Calculated properties

According to r2SCAN meta-GGA, the Cu-Al compound Cu₇Al₃ (No. 12) (remark: doubtful: it includes the strain energy of another functional's geometry) has a ΔEf of -0.2 eV per atom.

At the MS0 level, the yttrium carbide Y₂C (No. 227) (remark: doubtful: it includes the strain energy of another functional's geometry) shows a ΔEf of -0.4 eV per atom.

At the GGA-PBEsol level, B₄AlP₃As₂ (No. 44) shows a ΔEf of -0.2 eV per atom.

At the HSE06 hybrid DFT level, Ga₃Al₂N₂P₃ (No. 119) (remark: doubtful: it includes the strain energy of another functional's geometry) shows a ΔEf of -0.5 eV per atom.

At the r2SCAN meta-GGA level, the lanthanum iridium antimonide LaIrSb (No. 189) shows a ΔEf of -0.9 eV per atom.

At the r2SCAN meta-GGA level, MoReSe4 (Cm) (remark: doubtful: it includes the strain energy of another functional's geometry) shows a ΔEf of -0.5 eV per atom.

According to r²SCAN+rVV10, WMo₃P₆Sb₂ (No. 8) (remark: doubtful: it includes the strain energy of another functional's geometry) has a ΔEf of -0.3 eV per atom.

According to PET-MAD-S 1.6 (machine-learned potential), Sr7Ca3 (P-1) has a ΔEf of 0.0 eV per atom.

At the HSE06 hybrid DFT level, the Nb-Mo-Co compound Nb₆Mo₅Co (No. 71) (remark: doubtful: it includes the strain energy of another functional's geometry) shows a ΔEf of -0.1 eV per atom.

At the GGA-PBEsol level, Ag₂In₂GeO₆ (No. 12) shows a ΔEf of -1.2 eV per atom.

According to DFT-LDA, the Sc-Pd-Sn compound Sc₂Pd₂Sn (No. 166) (remark: doubtful: it includes the strain energy of another functional's geometry) has a ΔEf of -0.9 eV per atom.

At the r2SCAN meta-GGA level, PdGeBi (C2/m) shows a ΔEf of -0.2 eV per atom.